When a Cl atom (bonded to 3 La of the surface) of the adsorbed product of the step HfCl4 → HfCl3* + Cl* on unfunctionalized (0001) face of hexagonal La2O3 (surface concentration Γ = 0.83 nm⁻²) is calculated with r2SCAN ΔSCF on r2SCAN+rVV10 geometries (remark: not checked against measurements; the product may have lower forms), the initial-state part of the Cl 2p3/2 shift (relative to Cl bonded to Hf in gaseous HfCl4) is -2.44 eV. When a Cl atom (in AlCl; bonded to Al) of reacted AlCl3 (split into AlCl (on Mo) and 2 × Cl (on Mo)) on Mo(110) (clean surface) (surface concentration Γ = 0.89 nm⁻²) is calculated with r2SCAN ΔSCF on r2SCAN+rVV10 geometries (remark: not checked against measurements; other products may be lower), the initial-state part of the Cl 2p3/2 shift (relative to Cl bonded to Al in gaseous AlCl3, after adding the adsorbate-free surface's work function) is -0.82 eV. We ran r2SCAN ΔSCF on r2SCAN+rVV10 geometries on a Cl atom (in ClMoO2; bonded to Mo) of the adsorbed product of the step MoO2Cl2 → MoO2Cl* + Cl* on bare Ge(100) in the p(2×2) buckled-dimer reconstruction (surface concentration Γ = 0.78 nm⁻²) (remark: not checked against measurements; the product may have lower forms) and found that its initial-state part of the Cl 2p3/2 shift (relative to Cl bonded to Mo in gaseous MoO2Cl2) is -0.82 eV. When a Cl atom (in Cl2MoO; bonded to Mo; Cl-Mo 2.32 Å) of reacted MoOCl4 (split into Cl2MoO (on Si) and 2 × Cl (on Si)) on bare Si(100) in the p(2×2) buckled-dimer reconstruction (surface concentration Γ = 0.85 nm⁻²) is calculated with r2SCAN ΔSCF on r2SCAN+rVV10 geometries (remark: not checked against measurements; other products may be lower), the initial-state part of the Cl 2p3/2 shift (relative to Cl bonded to Mo in gaseous MoOCl4) is 0.39 eV.